| compound | symmetry | case | theory | remark | result |
|---|---|---|---|---|---|
| a-SiO2 (4.1 OH/nm²) | - | reaction O-H* + MoF6 → O-MoF5* + HF at a full inhibitor layer of butylphosphonic acid (bound by BuPO3H2 + OH* → PC4H10O3* + H2O; 3.4 per nm²), less one molecule per cell,, A = 1.45 nm² per cell | optB88-vdW//r²SCAN+rVV10 | not checked against measurements; an unconfirmed saddle; one patch of a glass that a learned potential made; the slab has a lower form | ETS − E(separated reactants) 0.28 eV; barrier height measured from the adsorbed state 1.38 eV |
| clean Ru(0001) | - | (cyclopentadienyl)tris(dimethylamido)hafnium adsorbed on a full inhibitor layer of butanal (bound by butanal → C4H7O* + ½ H2; 3.8 per nm²), less one molecule per cell,, A = 1.57 nm² per cell | transition-state theory on r²SCAN+rVV10 | not checked against measurements; the inhibitors move aside, over an unknown barrier; with estimated vibrations | Arrhenius Ea for molecular desorption at 250 °C 0.85 eV; lg(A/s⁻¹) for desorption of the undissociated molecule, T = 250 °C 19.1; lg(k_des/s⁻¹), molecular desorption, T = 150 °C 9.0; lg(k_des/s⁻¹), molecular desorption, T = 250 °C 10.9; lg(k_des/s⁻¹), molecular desorption, T = 350 °C 12.2 |
| hydroxylated bixbyite In2O3(111), with 3.4 bridging OH per nm² | - | S atom (in CH3O3S; bonded to 3 O and C) of the adsorbed product of the step OH* + MeSO3H → O3SMe* + H2O, coverage 0.56 per nm² | PBEsol ΔSCF on r²SCAN+rVV10 geometries | not checked against measurements; the product may have lower forms | EB(S 2p3/2) − EB(S 2p3/2, S bonded to 3 O and C in gas-phase MeSO3H) -1.66 eV |
| HfO2 in the antipolar Pbca phase with Sn substituting on 3.12% of cation sites and uncompensated V_O on 1.56% of O sites | - | fully relaxed, single Hf31SnO63 SQS | LDA | not checked against measurements | energy relative to the polar orthorhombic Pca2_1 phase -13.7 meV per formula unit |
| the gas-phase oxidative addition Pt(CH3)2 + CH3CH2I → Pt(C2H5)(CH3)2I | - | - | transition-state theory with Eckart tunneling on ωB97M-V//ωB97X-D3(BJ) | this method missed its lab check on rates; overstated, as the saddle lies below the reactants; may be far slower at low pressure; backside and radical paths weren't searched | common logarithm of the limiting high-pressure reaction probability per collision at 100 °C -4.3; common logarithm of the limiting high-pressure reaction probability per collision at 200 °C -4.6; common logarithm of the limiting high-pressure reaction probability per collision at 300 °C -4.8; common logarithm of the limiting high-pressure reaction probability per collision at 400 °C -4.9 |
| amorphous InGaZnO4 cooled from the melt at 270 K/ps | - | O atom (bonded to 2 In, 1 Ga and 1 Zn; 3.19 Å from the defect) at an O vacancy holding one H (charge +1; as H on metal; the missing O was bonded to 2 In and 2 Zn; nearest metals Zn at 1.7 Å, Zn at 2.0 Å, In at 2.1 Å, In at 3.0 Å and In at 3.5 Å) | r²SCAN | not checked against measurements; a learned potential made the glass; without the cell's charged background, about 0.2 eV higher per unit of positive charge; with the core hole its sign may differ | initial-state O 1s core-level shift (CLS) from the mean O binding energy in the defect-free film 0.19 eV; initial-state ΔBE(O 1s) vs. the same atom without the defect 0.30 eV |
| amorphous In-Ga-Zn oxide (In:Ga:Zn = 1:1:4) | - | O atom (bonded to 1 Ga and 2 Zn; 2.91 Å from the defect) at interstitial H (charge +1; as a hydroxyl; nearest metals Ga at 2.5 Å, Zn at 2.5 Å, Zn at 2.5 Å, Zn at 2.6 Å and Zn at 2.9 Å) | LAK on r²SCAN geometries | such values missed their lab check; a learned potential made the glass | oxygen-17 quadrupolar coupling C_Q 4.33 MHz |
| monoclinic HfO2 | P2_1/c | W_{Hf}, charge -2, spin 1, about C1 symmetry, nucleus: O with 3 Hf at 2.14 to 2.20 Å and 1 W at 2.36 Å, 2.36 Å from the atom with the most spin | r²SCAN on HSE06 geometries | this charge is never the stable one | nuclear quadrupole coupling constant of ¹⁷O -0.59 MHz; ∫(ρ↑ − ρ↓) dV over the atom's Voronoi cell 0.059 electrons |
| H-terminated Si(111) (one H per surface Si) after addition of 0.9 HCl per nm² | - | recoil ejection of SiCl from the surface, T = 0 K, supercell area 1.15 nm², one trajectory following a 9.623 eV outward normal recoil of the whole SiCl species, with its Si atom 2.24 Å deeper than the topmost atom and 3 Si–Si bonds to the surface | r²SCAN molecular dynamics | - | net restoring force F acting on the recoiling SiCl at 9.68 fs 3.42 eV/Å; net restoring force F acting on the recoiling SiCl at 20.16 fs 4.83 eV/Å; net restoring force F acting on the recoiling SiCl at 33.91 fs 3.95 eV/Å; net restoring force F acting on the recoiling SiCl at 49.29 fs 2.19 eV/Å; net restoring force F acting on the recoiling SiCl at 69.09 fs 1.85 eV/Å; net restoring force F acting on the recoiling SiCl at 93.29 fs 0.80 eV/Å |
| amorphous In-Zn oxide (In:Zn = 1:2) | - | In atom (bonded to 5 O and 1 H; to 6 O without the defect; 2.16 Å from the defect) at an O vacancy holding one H (charge +1; as H on metal; the missing O was bonded to 2 In and 2 Zn; nearest metals Zn at 1.9 Å, In at 2.1 Å, In at 2.3 Å, Zn at 2.9 Å and Zn at 3.5 Å) | r²SCAN | such values missed their lab check, which had only other elements; a learned potential made the glass | ¹¹⁵In C_Q 101 MHz; quadrupolar asymmetry 0.47 |
| 3C-SiC | - | (V_{Si} + H_{i}) complex, 3C polytype, charge 0, spin 3/2, about C3v symmetry, nucleus: Si with 4 C at 1.85 to 1.90 Å, 1.85 Å from the atom with the most spin, mean of 3 alike | HSE06 | a state with opposed spins is lower; not HSE06's ground state; the isotropic part lacks core polarization | isotropic HFCC of ²⁹Si 11.0 MHz; ²⁹Si anisotropic hyperfine parameter b (with A∥ = a + 2b) 0.14 MHz |
| C | Fd-3m | interstitial Mo, neutral | HSE06 | from a small supercell, whose images affect the defect strongly | smallest eigenvalue of the on-site force-constant matrix of Mo 61.0 eV/Å²; on-site IFC of Mo (intermediate axis) 70.4 eV/Å²; on-site IFC of Mo (stiffest axis) 81.8 eV/Å² |